DFT results

Q: What does PBEsol give for a zirconium interstitial defect in 3C-silicon carbide (No. 216) (in the lowest form on its migration path) (remark: a rival form or path lies close; not checked against measurements)?
A: The relaxation volume (charge +2, Fermi level at the valence band top) is 18.6 Å³ and the relaxation volume (charge +2, Fermi level at the conduction band bottom) is 17.3 Å³.

Q: What does optB88-vdW//rev-vdW-DF2 give for the reaction CH2CCHC(CH2)OH* → CH2CCHC(CH2)O* + H* on Ni/Si-terminated NiSi(010) (axes b < a < c) (remark: the same calculation in rev-vdW-DF2 missed its lab check)?
A: The activation barrier from the adsorbed reactant is 0.66 eV and the energy of the transition state relative to the gas-phase reactant is -2.73 eV.

Task: estimate the r2SCAN result for F (interstitial) at the commensurate heterointerface of B20-type CoSi(001) and Ru(0001) (one solute atom per 0.96 nm², matched at 5:15 surface cells, rotated by 11.6°, Ru strained by 2.5% and -1.4%) (remark: this method missed its lab check; an idealized interface, with no sites tried inside the Ru; r2SCAN probably overstates its magnetism; may not be fully relaxed; the host has moments that may be an artifact; the interface was relaxed in a higher electronic state; the conductor would break within itself first).
Answer: Rice-Wang change in the work of separation per solute atom (negative if embrittling) (solute on the Ru fracture surface) -2.96 eV and change in the work of separation per area (solute on the Ru fracture surface) -0.49 J/m²

Task: estimate the r2SCAN result for an ordered substitutional alloy with Mn occupying 1/8 of the Ti sites in titanium nitride (TiN) (No. 225) (neutral Ti7MnN8 cell of symmetry Fm-3m, in tension along [100], other stresses relaxed).
Answer: strain energy (at 1% tensile strain) 1.4 meV/atom, strain energy (at 2.5% tensile strain) 8.3 meV/atom, strain energy (at 5% tensile strain) 29.9 meV/atom, strain energy (at 7.5% tensile strain) 61.1 meV/atom, strain energy (at 10% tensile strain) 98.8 meV/atom and strain energy (at 12.5% tensile strain) 140.4 meV/atom

Task: estimate the PBEsol on HSE06 geometries result for the fluorine–iron complex (F_{O}–Fe_{Ga}) in β-gallium(III) oxide (charge 0, spin 2, on the O site with 3 Ga at a mean 1.91 Å and the Ga site with 6 O at a mean 2.00 Å, about C1 symmetry, nucleus: Fe with 5 O at 1.98 to 2.19 Å and 1 F at 2.26 Å, part of the defect and with the most spin).
Answer: net spin on the atom (in its Voronoi cell) 3.636 electrons

Task: estimate the r2SCAN molecular dynamics result for the recoil ejection of F from the surface of reconstruction of clean monoclinic HfO2(001) in which 2 F were then put in place of O at 8.5 per nm² (kick along the outward normal to the F atom, which has 3 F-Hf bonds to the surface and lies 2.54 Å below the highest atom, 1.06 nm² cell at 0 K, one trajectory after a recoil of 16.88 eV).
Answer: gain in potential energy (at 45.11 fs) 9.84 eV, gain in potential energy (at 58.26 fs) 11.01 eV, gain in potential energy (at 72.76 fs) 10.67 eV and gain in potential energy (at 88.09 fs) 9.80 eV

Task: estimate the r2SCAN+rVV10//rev-vdW-DF2 result for the reaction CCHCH2CCCHCHC* → CCH2CHC* + CCHCHC* on Rh(211) precovered with 5.6 O per nm² (1.07 nm² cell) (remark: the same calculation in rev-vdW-DF2 missed its lab check on clean surfaces' barriers; the barrier may be too high, as the path starts above the reactants' lowest state; the saddle has no imaginary mode on a rigid slab; the surface itself rearranges; the layer rearranges into a higher form than its reference, and a lower one may exist; the search may have missed a lower arrangement of the layer; the slab's lower magnetic state isn't used).
Answer: energy of the transition state less that on the clean surface, both relative to the gas 1.55 eV

Task: estimate the r2SCAN result for P substituting for Cu at the coincidence interface of Al-terminated θ-CuAl2(001) with Ti(0001) (one solute atom per 1.08 nm², matched at 3:15 surface cells, rotated by 15°, Ti strained by 0.1% and -3.6%) (remark: not checked against measurements; an idealized interface, with no sites tried inside the Ti; the partner has distorted; the host has moments that may be an artifact; the interface was relaxed in a higher electronic state; the conductor would break within itself first; the fracture surfaces are metastable).
Answer: free-surface segregation energy from a substitutional site in bulk CuAl2 (negative if bound) (solute on the Ti fracture surface) -2.47 eV

Q: What does PBEsol on HSE06 geometries give for F on O's site next to Y on Zr's site in monoclinic ZrO2 (P21/c) (charge -1, spin 1/2, on the O site with 3 Zr at a mean 2.09 Å, about C1 symmetry, nucleus: Zr with 6 O at 2.09 to 2.30 Å and 1 F at 2.18 Å, with the most spin) (remark: not checked against measurements)?
A: The quadrupole coupling eQVzz/h of ⁹¹Zr is -16.6 MHz.

Q: What does RPBE on r2SCAN geometries give for nickel-site zinc in trigonal Ni2Al3 (No. 164) (remark: not checked against measurements)?
A: The solution energy (against bulk Zn and bulk Ni) is 1.40 eV.

Q: What does r2SCAN ΔSCF on r2SCAN+rVV10 geometries give for a C atom (bonded to 2 F and C) of intact adsorbed hexafluorobutadiene on bare MgO (100) substrate (coverage 0.71 per nm²) (remark: not checked against measurements; at best metastable, as a reacted form is lower; less sure, as electrons probably drifted into a level that the hole pulls down)?
A: The core-level C 1s binding-energy shift (relative to C bonded to 2 F and C in gaseous C4F6) is -2.09 eV and the final-state (screening) part of the C 1s shift (relative to C bonded to 2 F and C in gaseous C4F6) is -0.79 eV.

Task: estimate the optB88-vdW//rev-vdW-DF2 result for Co(CO)2(NO)(a) → Co(CO)2(a) + NO(a) on the cobalt (0001) surface (remark: the same calculation in rev-vdW-DF2 missed its lab check; a ligand is bound by another atom than usual).
Answer: activation barrier from the adsorbed reactant 0.08 eV

Task: estimate the r2SCAN on HSE06 geometries result for Fe on Ga's site next to interstitial F in wurtzite GaN (P63mc) (charge -1, spin 5/2, about Cs symmetry).
Answer: net spin on all the F atoms 0.07 electrons, net spin on all the Fe atoms 4.03 electrons, net spin on all the Ga atoms 0.10 electrons and net spin on all the N atoms 0.80 electrons

Q: What does r2SCAN + harmonic transition-state theory give for O vacancy near the amorphous HfO2/amorphous SiO2 interface (model 2) (1.0 Å into the amorphous HfO2 from interface 1, total charge +2, reaction: H in the O vacancy + H on a nearby anion → the vacancy + H2) (remark: one path at one site in one model; the reactants have a lower arrangement; only H's modes are counted; no tunnelling; not checked against measurements)?
A: The kinetic isotope effect on the forward rate, hydrogen over deuterium (at 125 °C) is 2.8 and the kinetic isotope effect on the forward rate, hydrogen over deuterium (at 400 °C) is 2.0.

Task: estimate the PBEsol result for the band of the C-H stretch of CH3 bonded to three Ru (the lower in wavenumber of 2 such; one mode per cell) at the reacting site after the step AlMe3 → AlMe2* + Me* on Ru(0001), with a quarter layer of O in hcp hollows (2×2) (1.0 nm² cell) (remark: not checked against measurements; the product may have lower forms).
Answer: infrared intensity (per cell, field normal to the surface) 0.0 km/mol

Q: What does HSE06 give for germanium-site nickel in cristobalite-like germanium diselenide (No. 122)?
A: The distance from the Ni atom to its nearest neighbour, Se (charge -2) is 2.39 Å and the displacement of the Ni atom from the lattice site (charge -2) is 0.22 Å.